Within r²SCAN+rVV10, a (111) slab of antifluorite potassium hexachloropalladate(IV) (atoms: as cut) is found to have a semilocal ionization energy of 6.66 eV and a χ (semilocal DFT) of 5.34 eV.
a crystal of GeO2 grown under hydrogen at 10^−0.5 bar, anion share 0.3 and a temperature of 700 °C, with aluminum doping of 10^18.3 per cm³ was studied in r²SCAN (remark: hydrogen from H2 or its compound with the anion, whichever gives it the lower chemical potential), where its Fermi level position at 300 K equals 0.201 eV, its acceptor level EA equals 0.112 eV, its log₁₀ solid solubility (cm⁻³) equals 18.11 and its thermodynamic supersaturation equals 0.0647 eV.
monoclinic BiZnO2Cl [P2_1/m] was studied in r²SCAN+D4, where its formation energy equals -1.5 eV/atom.
Si host + 1 B + 1 F − 3 Si (q = −1, config. 147929) was studied in PBEsol, where its E − E_initial equals -0.11 eV.